First-principles data

Cd2ZnS3 (space group Imm2)
functional: HSE06, with r2SCAN's spin-orbit correction
computed energy gap of the photodiode's absorbing layer: 2.40 eV

Na4SiO4 (sodium orthosilicate) (space group P-1, no. 2)
functional: HSE06, without spin-orbit coupling
computed energy gap of the photodiode's absorbing layer: 5.04 eV

TlTeI3 (space group P21/c, no. 14), wavelength: 355, thickness: 2000, diameter: 50, bias: 3, gap: HSE06, bands: semilocal
functional: HSE06, with r2SCAN's spin-orbit correction
computed energy gap of the photodiode's absorbing layer: 1.58 eV

magnesium aluminate spinel (space group Fd-3m, no. 227)
functional: HSE06, without spin-orbit coupling
computed energy gap of the photodiode's absorbing layer: 7.18 eV

α-cadmium diphosphide
functional: HSE06, with r2SCAN's spin-orbit correction
computed energy gap of the photodiode's absorbing layer: 2.10 eV

PbGeS3 (space group P21/c, no. 14)
functional: HSE06, with r2SCAN's spin-orbit correction
computed energy gap of the photodiode's absorbing layer: 2.65 eV

InCdSbTe (space group R3m, no. 160)
functional: HSE06, with r2SCAN's spin-orbit correction
computed energy gap of the photodiode's absorbing layer: 0.50 eV

K4Hf5O12 (space group P-3m1)
functional: HSE06, with r2SCAN's spin-orbit correction
computed energy gap of the photodiode's absorbing layer: 4.79 eV

NH4CdCl3-type rubidium tin iodide
functional: HSE06, with r2SCAN's spin-orbit correction
computed energy gap of the photodiode's absorbing layer: 2.38 eV

Ba4PtO6 (barium platinum oxide) (space group R-3c, no. 167)
functional: HSE06, with r2SCAN's spin-orbit correction
computed energy gap of the photodiode's absorbing layer: 3.40 eV

Ca2VN3 (space group C2/c)
functional: HSE06, without spin-orbit coupling
computed energy gap of the photodiode's absorbing layer: 2.74 eV

BaAu2GeSe4 (space group I222)
functional: HSE06, with r2SCAN's spin-orbit correction
computed energy gap of the photodiode's absorbing layer: 1.01 eV

AgMgGaTe3 (silver magnesium gallium telluride) (space group Cm, no. 8)
functional: HSE06, with r2SCAN's spin-orbit correction
computed energy gap of the photodiode's absorbing layer: 0.96 eV

Zn2GeSiN4 (space group P21, no. 4)
functional: HSE06, with r2SCAN's spin-orbit correction
computed energy gap of the photodiode's absorbing layer: 4.16 eV

LaSeI (space group Pmmn), wavelength: 193, thickness: 2000, diameter: 50, bias: 3, gap: HSE06, bands: hse06
functional: HSE06, with r2SCAN's spin-orbit correction
computed energy gap of the photodiode's absorbing layer: 3.42 eV

SrSCl (space group Immm, no. 71)
functional: HSE06, with r2SCAN's spin-orbit correction
computed energy gap of the photodiode's absorbing layer: 3.11 eV

BaBi2O4 (space group C2/m), wavelength: 280, thickness: 1000, diameter: 30, bias: 2, gap: HSE06, bands: semilocal
functional: HSE06, with r2SCAN's spin-orbit correction
computed energy gap of the photodiode's absorbing layer: 3.51 eV